DFT results

* conversion of HOCl and SiH(OSiH3)3 to HCl and Si(OH)(OSiH3)3 in an aqueous medium, 1 mol dm⁻³ in pure water, undissociated forms, no explicit solvent: ωB97M-V/C-PCM//B3LYP-D4 (remark: checked against only a few measurements) Gibbs free energy change for the reaction at 25 °C -358.8 kJ/mol
* conversion of H2O and Si(SiH3)2(OSiH3)2 to Si(OH)(SiH3)(OSiH3)2 and SiH4 in an aqueous medium, 1 mol dm⁻³ in pure water, undissociated forms, no explicit solvent: r2SCAN-D4/SMD//B3LYP-D4 (remark: checked against only a few measurements) Gibbs free energy change for the reaction at 25 °C -123.3 kJ/mol
* aqueous reaction NH3 + Al(OH)2(NHAl(OH)2(H2O))(H2O) → Al(OH)2(NH2)(H2O) + Al(OH)2(NH2)(H2O), 1 mol dm⁻³ in pure water, undissociated forms, no explicit solvent: LC-ωPBE-D3(BJ)/SMD//B3LYP-D4 (remark: checked against only a few measurements) Gibbs free energy change for the reaction at 25 °C -60.5 kJ/mol
* conversion of HF and GaCl2(SbH2)(H2O) to GaFCl2(H2O) and SbH3 in an aqueous medium, 1 mol dm⁻³ in pure water, undissociated forms, no explicit solvent: ωB97M-V/SMD//B3LYP-D4 (remark: checked against only a few measurements; the continuum hydrates HF too weakly) Gibbs free energy change for the reaction at 25 °C -25.1 kJ/mol, ΔrE (electronic) -12.1 kJ/mol
* the aqueous reaction HCl + Ti(OH)3(NHTi(OH)3) → Ti(OH)3(NH2) + TiCl(OH)3, undissociated molecules at 1 mol/L in pure water, no explicit solvent: ωB97M-V/SMD//B3LYP-D4 (remark: checked against only a few measurements) Gibbs free energy change for the reaction at 25 °C -110.3 kJ/mol, ΔrE (electronic) -101.8 kJ/mol
* aqueous reaction H3PO4 + Si(OH)3(OSi(OH)2(OSi(OH)3)) → Si(OH)2(OSi(OH)3)(OP(O)(OH)2) + Si(OH)4, 1 mol dm⁻³ in pure water, undissociated forms, no explicit solvent: DLPNO-CCSD(T)/CBS//B3LYP-D4 plus ωB97M-V/SMD solvation (remark: checked against only a few measurements) Gibbs free energy change for the reaction at 25 °C 0.6 kJ/mol
* conversion of CH3C(O)OOH and SiH2F(SiH3) to CH3COOH and SiH2F(OSiH3) in an aqueous medium, 1 mol dm⁻³ in pure water, undissociated forms, no explicit solvent: PBE0-D3(BJ)/SMD//B3LYP-D4 (remark: checked against only a few measurements) Gibbs free energy change for the reaction at 25 °C -510.3 kJ/mol
* conversion of HF and Ge(OH)(GeH3)3 to GeH4 and GeF(OH)(GeH3)2 in an aqueous medium, 1 mol dm⁻³ in pure water, undissociated forms, no explicit solvent: LC-ωPBE-D3(BJ)/SMD//B3LYP-D4 (remark: checked against only a few measurements; the continuum hydrates HF too weakly) Gibbs free energy change for the reaction at 25 °C -39.6 kJ/mol
* the aqueous reaction HBr + Ga(OH)2(AsH2)(H2O) → AsH3 + GaBr(OH)2(H2O), undissociated molecules at 1 mol/L in pure water, no explicit solvent: ωB97M-V/SMD//B3LYP-D4 (remark: checked against only a few measurements) Gibbs free energy change for the reaction at 25 °C -75.8 kJ/mol, ΔrE (electronic) -77.6 kJ/mol
* conversion of H2O and GeH(SiH3)3 to GeH(OH)(SiH3)2 and SiH4 in an aqueous medium, 1 mol dm⁻³ in pure water, undissociated forms, no explicit solvent: LC-ωPBE-D3(BJ)/SMD//B3LYP-D4 (remark: checked against only a few measurements) Gibbs free energy change for the reaction at 25 °C 16.8 kJ/mol
* conversion of Si(OH)(NH2)2(N(SiH3)2) and H2O into Si(OH)2(NH2)2 and SiH3(NHSiH3) in water, 1 mol dm⁻³ in pure water, undissociated forms, no explicit solvent: ωB97M-V/C-PCM//B3LYP-D4 (remark: checked against only a few measurements) Gibbs free energy change for the reaction at 25 °C -41.5 kJ/mol
* conversion of Si(OH)(NH2)2(NHSiH3) and H2O2 to SiH3(NH2) and Si(OH)(NH2)2(OOH) in an aqueous medium, 1 mol dm⁻³ in pure water, undissociated forms, no explicit solvent: DLPNO-CCSD(T)/CBS//B3LYP-D4 plus ωB97M-V/SMD solvation (remark: checked against only a few measurements) Gibbs free energy change for the reaction at 25 °C -20.5 kJ/mol